Calculations on GaMe3 adsorbed on zinc-blende ZnS(110), with one H2S for each top Zn, a third of them split into SH and H (coverage 0.82 per nm², intact) with RPBE-D3//r²SCAN+rVV10 (remark: not checked against measurements) yield an energy of adsorption, negative when adsorption is favorable of -0.64 eV. Calculations on an O atom (bonded to 2 In and 3 Zn; 2.76 Å from the defect) at an O vacancy holding one H (charge -1; as H on metal; the missing O was bonded to 1 In and 2 Zn; nearest metals Zn at 1.9 Å, Zn at 2.0 Å, In at 2.4 Å, In at 2.7 Å and Zn at 2.8 Å) in amorphous indium gallium zinc oxide with an atomic ratio of In:Ga:Zn = 5:1:6 with r2SCAN (remark: not checked against measurements; a learned potential made the glass; metals trap two of the electrons, and in HSE06 such forms are almost never as stable as charge +1; without the cell's charged background, about 0.2 eV higher per unit of positive charge; with the core hole its sign may differ) yield an O 1s XPS binding energy shift (initial-state approximation) referenced to the mean of all O sites in the defect-free film of 0.24 eV and an initial-state oxygen 1s core-electron binding energy minus that of the same atom without the defect of 0.17 eV.